Calculated properties

crystal  symmetry  functional  computed bandgap energy [eV]  lab value
Li2Ca3Br8  Cmce  HSE06 hybrid DFT  5.8  -
Li3YBr6 (lithium yttrium bromide)  C2/c  HSE06 hybrid DFT  5.3  -
ZnMnO3  Pnma  HSE06 hybrid DFT  3.0  -
S3YYb  Cmcm  r2SCAN meta-GGA  0.1  -
C16H10F2O3  P-1  r2SCAN+rVV10  2.4  -
S2SbY3  P-3m1  r2SCAN meta-GGA  0.0  -
La5SbTe4  I4/mmm  HSE06 hybrid DFT  0.0  -
FeVO4 (iron vanadate)  Imma  HSE06 hybrid DFT  2.7  FeVO4 (P-1): optical gap = 2.1 eV